Calculated properties

## Y2O3 glass, one triplet O2 molecule, energetically preferred site in one glass model, centered 1.37 Å from the nearest atom of the unperturbed network, closest approach O–O at 2.54 Å
r²SCAN+rVV10 results
remark: not checked against measurements; a learned potential made the glass; bonds of the glass change; the search can miss sites where the gas takes an electron or reacts; counted from a lower form of the glass; the gas is partly an ion, which semilocal DFT favours; some of the gas's spin passes to the glass
incorporation energy E_inc (free-gas reference, negative means bound): 0.08 eV
ΔZPE of dissolution: 0.04 eV

## intermediate in the aqueous cleavage of the Si-O bond of SiF2-O in the ring SiF2O(SiH2O) (a cluster model of strained SiO2) by HF with H3O⁺, 3 further explicit waters, etchant at 1 mol/L, its parts already together, associative path; at this point: adduct
B3LYP-D4/C-PCM results
Si–O_LG distance (LG: leaving group): 1.933 Å

## CHC(C)O* fragmentation step giving CCO* + CH* on an Ir(100) slab
RPBE//rev-vdW-DF2 results
remark: not checked against measurements
reaction energy with each species adsorbed separately: -0.99 eV

## WC (P-6m2), Be migration by the vacancy mechanism, on W's site, paired with a vacancy of W
PBEsol on r²SCAN geometries results
remark: not checked against measurements; activation energies built on it missed their lab check
migration energy in the (001) plane: 3.60 eV
upper bound on the 3D migration barrier: 4.30 eV
peak energy of the highest impurity–vacancy exchange step, measured from the most strongly bound impurity–vacancy pair: 0.81 eV

## OH-terminated SiO2(101) (α-cristobalite, single silanols, 4.9 OH nm⁻²), etch step (*O)SnF3 + H2O(g) → *OH + SnF3(OH)(g) (H2O breaking the last Sn-O back bond; once the site has reacted with 2 HF; Sn in place of the reacting Si atom; the site also has a dative bond to *OH), computational cell spanning 1.63 nm² in the surface plane
r²SCAN+rVV10 results
remark: other bonds change too
bond length d_O–H in the product for the bond formed in the reaction: 0.97 Å

## B3 aluminium arsenide, vacancy on the arsenic sublattice adjacent to carbon replacing arsenic (V(As)–C(As)), charge state 0, Cs symmetry
HSE06 at r²SCAN's lattice results
remark: the defect has a further local mode, which wasn't calculated
average distance between the defect C and its 3 neighbouring Al atoms in a supercell of 64 lattice sites sampled at a single k-point: 2.007 Å

## ruthenium monosilicide (Pm-3m, cubic), hafnium replacing silicon (Hf(Si))
DFT-r2SCAN results
remark: not checked against measurements
dissolution energy of Hf with elemental bulk Hf and Si as reference states: -0.27 eV

## B1 magnesia, titanium replacing magnesium adjacent to lithium replacing magnesium (Ti(Mg)–Li(Mg)), charge +1, atom: Li with 6 O at 2.06 to 2.25 Å, part of the defect
HSE06 ΔSCF on r²SCAN geometries results
remark: such values missed their lab check, which had only other elements
Li 1s core-level binding energy shift relative to substitutional Li on the Mg site in charge state -1: 0.84 eV

## O-site F dopant in a-Ga2O3, 3-fold O site, pre-defect bonds to Ga of 1.82/1.84/1.89 Å
HISS results
remark: a learned potential made the glass; not checked against measurements; one site in one model
Fermi level, counted upwards from the conduction band minimum, at which the ion takes two electrons and parts into a neutral O vacancy and a distant ion (charge +1): -0.41 eV

## monoclinic hafnium dioxide (P21/c, monoclinic), niobium replacing hafnium adjacent to fluorine replacing oxygen (Nb(Hf)–F(O)), charge +1, spin 1/2, on the O site with 3 Hf at a mean 2.08 Å, about C1 symmetry, nucleus: O with 1 Nb at 2.14 Å and 3 Hf at 2.14 to 2.26 Å, 2.14 Å from the atom with the most spin
r²SCAN on HSE06 geometries results
remark: in a test radical the isotropic part was over 25% off the all-electron value
isotropic ¹⁷O HFCC: -3.21 MHz
axial component of the ¹⁷O hyperfine tensor, (A∥ − A_iso)/2: -4.27 MHz

## amorphous In-Ga oxide (In:Ga = 2:1), O atom (bonded to 2 In and 1 Ga; 3.71 Å from the defect) at an O vacancy holding one H (charge -1; as H on metal; the missing O was bonded to 3 In and 1 Ga; nearest metals In at 1.9 Å, Ga at 2.1 Å, In at 2.1 Å, In at 2.6 Å and In at 3.3 Å)
HSE06 on r²SCAN geometries results
remark: such values missed their lab check; a learned potential made the glass; the structure isn't a minimum in HSE06; it may ionize in a larger cell; metals trap two of the electrons, and in HSE06 such forms are almost never as stable as charge +1
C_Q(¹⁷O): 5.49 MHz

## reaction Co(iPr-amd)2(g) + 2 SiH3N(CH3)2(g) → CoSi2(s) + 4 CH2CNCCH(g) + 2 CH3NCH2(g) + 15 H2(g), iPr-amd: N,N'-diisopropylacetamidinate
RPBE//rev-vdW-DF2 results
remark: this method missed its lab check, putting depositions too far uphill
ΔE_rxn (electronic): 21.31 eV
Gibbs reaction energy at 200 °C, all gases at 1 bar each: 5.78 eV
Gibbs reaction energy at 300 °C, all gases at 1 bar each: 3.24 eV
Gibbs reaction energy at 400 °C, all gases at 1 bar each: 0.66 eV